Calculated properties

LaGaOSe$_2$ [Pca2$_1$, orthorhombic], Zn substitutional on Ga, 1 out of 8 by DFT-r2SCAN => lattice constant a 5.984 Å, lattice constant b 12.28 Å, lattice constant c 5.969 Å, mean distance from the doped site to its 4 nearest neighbours 2.442 Å, change in volume per atom -0.559 %
Zn$_4$S$_2$SeTe [I-4, tetragonal], Sb substitutional on Se, 1 out of 5 by DFT-HSE06 => lattice constant a 5.720 Å, lattice constant c 11.27 Å, mean distance from the doped site to its 4 nearest neighbours 2.623 Å, change in volume per atom 1.141 %
YAuBi$_2$ [P4/mmm, tetragonal], Pb substitutional on Bi, 1 out of 16 by DFT-r2SCAN (remark: doubtful: the cells may differ in a second way, such as a distortion that only some of them made, so their differences needn't come from the stated change) => lattice constant a 4.915 Å, lattice constant c 4.288 Å, mean distance from the doped site to its 12 nearest neighbours 3.353 Å, change in volume per atom 0.646 %
RhAsTe [P2$_1$/c, monoclinic] by DFT-r2SCAN => lattice constant a 6.430 Å, lattice constant b 6.213 Å, lattice constant c 6.403 Å, density 8.207 g/cm³, mean distance to the nearest neighbour 2.517 Å, β of the conventional cell 104.9 °; vs lab value: RhAsTe (pyrite-type derivative): density = 8.66 g/cm³ (298 K, X-ray density)
LuBiO$_3$ [R3c, rhombohedral], Sb substitutional on Bi, 12.5% Sb-doped by DFT-HSE06 => lattice constant a 6.026 Å, lattice constant c 15.31 Å, mean distance from the doped site to its 6 nearest neighbours 2.476 Å, change in volume per atom 2.239 %
Ir$_3$Zn [I4/mmm, tetragonal], Ag substitutional on Zn, 1 out of 8 by DFT-r2SCAN => lattice constant a 3.845 Å, lattice constant c 7.613 Å, mean distance from the doped site to its 12 nearest neighbours 2.737 Å, change in volume per atom 0.705 %
YSc4AlN6 [Cm], C substituting for N (next to 1 Al, 3 Sc and 2 Y), 1 in 12 by DFT-r2SCAN => lattice constant a 16.58 Å, lattice constant b 3.194 Å, lattice constant c 5.572 Å, mean distance from the doped site to its 6 nearest neighbours 2.286 Å, change in volume per atom 0.811 %
Mg2GeO4 [Fd-3m], Sn substituting for Ge, 1 in 8 by DFT-r2SCAN => lattice constant a 8.290 Å, mean distance from the doped site to its 4 nearest neighbours 1.956 Å, change in volume per atom 1.547 %
BaAu2SiSe4 [I222], Sb substituting for Si, 1 in 4 by DFT-r2SCAN => lattice constant a 6.658 Å, lattice constant b 8.163 Å, lattice constant c 8.389 Å, mean distance from the doped site to its 4 nearest neighbours 2.653 Å, change in volume per atom 2.333 %
HfZrNb$_2$N$_4$ [C2/m, monoclinic], F substitutional on N (next to 2 Hf, 3 Nb and 1 Zr), 4.17% F-doped by DFT-r2SCAN => lattice constant a 10.55 Å, lattice constant b 3.187 Å, lattice constant c 5.513 Å, mean distance from the doped site to its 6 nearest neighbours 2.473 Å, change in volume per atom 0.887 %
NaRhSe$_2$ [R3m, rhombohedral], Cl substitutional on Se (site 1 of 2), 12.5% Cl-doped by DFT-r2SCAN => lattice constant a 3.762 Å, change in volume per atom -0.509 %
Sc$_3$In$_2$AlN$_6$ [P-3m1, trigonal], O substitutional on N (site 3 of 3), 1 out of 18 by DFT-r2SCAN => lattice constant a 3.189 Å, lattice constant c 15.48 Å, mean distance from the doped site to its 6 nearest neighbours 2.286 Å, change in volume per atom 0.168 %
BaZnTiSe$_4$, (100) slab, approximately 12 Å thick, indexed in the unit cell of the ordered structure by DFT-PBEsol => lattice constant a 5.972 Å, lattice constant b 8.145 Å, mean distance to the nearest neighbour 2.529 Å, height between the outermost atoms 10.79 Å
RbCuO$_2$ [C2/c, monoclinic], Cs substitutional on Rb, 1 out of 8 by DFT-r2SCAN => lattice constant a 4.910 Å, lattice constant b 11.91 Å, lattice constant c 5.407 Å, mean distance from the doped site to its 6 nearest neighbours 3.013 Å, change in volume per atom 1.713 %
SrPdTe [P-6m2] by DFT-r2SCAN => lattice constant a 4.644 Å, lattice constant c 12.84 Å
W$_2$SeTe$_3$ [P-3m1, trigonal] by r2SCAN+rVV10 => lattice constant a 3.476 Å, lattice constant c 27.95 Å
Ca$_2$IrRh$_3$ [R-3m, rhombohedral] by DFT-r2SCAN => lattice constant a 5.344 Å, lattice constant c 12.89 Å, density 9.082 g/cm³, mean distance to the nearest neighbour 2.792 Å, mean distance from Ca to its 16 nearest neighbours 3.152 Å
CrClBr$_2$ [C2/m, monoclinic] by r2SCAN+rVV10 => lattice constant a 6.285 Å, lattice constant b 10.61 Å, lattice constant c 6.398 Å, density 4.054 g/cm³, mean distance to the nearest neighbour 2.426 Å, β of the conventional cell 108.3 °
Hf$_3$VO$_8$ [C2/m, monoclinic] by DFT-r2SCAN => lattice constant a 9.452 Å, lattice constant b 6.335 Å, lattice constant c 4.753 Å
titanium monosulphide [P6$_3$/mmc, hexagonal], Se substitutional on S, 1 out of 18 by DFT-r2SCAN => lattice constant a 3.279 Å, lattice constant c 6.430 Å, mean distance from the doped site to its 6 nearest neighbours 2.565 Å, change in volume per atom 0.943 %
In$_2$BiSbTe$_4$ [P2/m, monoclinic], P substitutional on Te (next to 2 Bi, 3 In and 1 Sb), 1 out of 16 by DFT-r2SCAN (remark: doubtful: the cells may differ in a second way, such as a distortion that only some of them made, so their differences needn't come from the stated change) => lattice constant a 7.785 Å, lattice constant b 4.473 Å, lattice constant c 7.828 Å, mean distance from the doped site to its 6 nearest neighbours 2.960 Å, change in volume per atom -2.587 %
zinc monoxide [F-43m, cubic], Br substitutional on O, 1 out of 16 by DFT-r2SCAN => lattice constant a 4.640 Å, mean distance from the doped site to its 4 nearest neighbours 2.496 Å, change in volume per atom 5.203 %
diyttrium triselenide [C2/c, monoclinic] by DFT-HSE06 => lattice constant a 7.195 Å, lattice constant b 12.09 Å, lattice constant c 7.027 Å, density 4.786 g/cm³, mean distance to the nearest neighbour 2.820 Å, β of the conventional cell 109.7 °; vs lab value: Y2Se3 (Fddd): density = 5.13 g/cm³
α-divanadium pentoxide [Pmmn, orthorhombic], Mn substitutional on vanadium, 1 out of 8 by DFT-r2SCAN => lattice constant a 3.564 Å, lattice constant b 11.37 Å, lattice constant c 4.408 Å, mean distance from the doped site to its 5 nearest neighbours 1.789 Å, change in volume per atom 0.141 %